DFT results

The (1 1 0) facet of Al5Rh4Ru in P4/mmm, tetragonal (film 8.4 angstroms in thickness) was studied in r2SCAN, where its E_vac − EF equals 4.79 eV.

Within LDA, the (1 0 0) facet of Al2Nb3 in P4/mbm, tetragonal (film 17.4 angstroms in thickness) is found to have an E_vac − EF of 4.41 eV.

The (101) surface of U2Cu4As5 in I4/mmm (11.7 Å film) was studied in PBEsol, where its E_vac − EF equals 4.27 eV.

The (1 0 0) facet of AuPtW in P4/nmm, tetragonal (film 5.5 angstroms in thickness) was studied in r2SCAN, where its E_vac − EF equals 4.96 eV.

Within r²SCAN+rVV10, the (0001) facet of Rh3V in P63/mmc, hexagonal (film 8.5 angstroms in thickness) is found to have an E_vac − EF of 5.16 eV.

A (001) thin film of Ge2La3Ni3 (with a thickness of about 8 Å, orientation given in the ordered crystal's own axes) was studied in r2SCAN, where its E_vac − EF equals 3.07 eV.

The (100) surface of Pd7Cu5 in C2/m (3.6 Å film) was studied in HSE12s, where its E_vac − EF equals 4.65 eV.

Within PBEsol, the (1 1 0) facet of AuPd3Zn4 in P4/mmm, tetragonal (film 4.1 angstroms in thickness) (remark: doubtful) is found to have an E_vac − EF of 4.68 eV.

The (1 0 0) facet of Bi2La3Te in Immm, orthorhombic (film 9.2 angstroms in thickness) was studied in optPBE-vdW, where its E_vac − EF equals 3.41 eV.

The (001) surface of TaV2Ge6 in C222 (19.8 Å film) was studied in r2SCAN, where its E_vac − EF equals 4.47 eV.

Within PBEsol, the (0 1 0) facet of AuCoNa2O4 in Amm2, orthorhombic (film 5.4 angstroms in thickness) (remark: not the ground state) is found to have an E_vac − EF of 3.93 eV.

Within r2SCAN, the (11-20) facet of AsAuSn in P3m1, trigonal (film 7.8 angstroms in thickness) is found to have an E_vac − EF of 4.66 eV.

Within PBEsol, the (1 1 0) facet of AlNb2Ta in P4/mmm, tetragonal (film 7.2 angstroms in thickness) is found to have an E_vac − EF of 4.83 eV.

Within BEEF-vdW, a S(Se) center in a sheet of tantalum diselenide (1/24 substitution) is found to have an E_vac − EF of 5.73 eV.

Within PBEsol+SOC, the (1 1 0) facet of FeLuNO in P4/mmm, tetragonal (film 4.6 angstroms in thickness) is found to have an E_vac − EF of 2.98 eV.

Within PBEsol, the (110) surface of ZrPd5In4 in P4/mmm (4.7 Å film) is found to have an E_vac − EF of 4.33 eV.

The (1 1 0) facet of CoHfRuSc in P4mm, tetragonal (film 6.7 angstroms in thickness) was studied in HSE06 (remark: doubtful), where its E_vac − EF equals 4.28 eV.

Within LDA, an isolated sheet of CoH2O2 in P-3m1, trigonal (1L) is found to have an E_vac − EF of 1.99 eV.

A (001) film of Sc2TaNbGe2 (about 15 Å thick) was studied in PBEsol, where its E_vac − EF equals 2.73 eV.

Within r2SCAN, the (1 0 0) facet of In2Sn5 in Immm, orthorhombic (film 8.4 angstroms in thickness) is found to have an E_vac − EF of 4.09 eV.

The (010) surface of V5Ge in Cmmm (18.4 Å film) was studied in optB88-vdW, where its E_vac − EF equals 4.97 eV.

The (1 1 1) facet of Fe3Sn in Pm-3m, cubic (film 4.3 angstroms in thickness) was studied in LDA, where its E_vac − EF equals 4.63 eV.

Within r²SCAN-L, the (1 1 0) facet of AlLaMgNi in Cmc21, orthorhombic (film 11.9 angstroms in thickness) is found to have an E_vac − EF of 4.03 eV.

Within r2SCAN, the (1 1 0) facet of CrFe2V in F-43m, cubic (film 8.0 angstroms in thickness) (remark: doubtful) is found to have an E_vac − EF of 4.82 eV.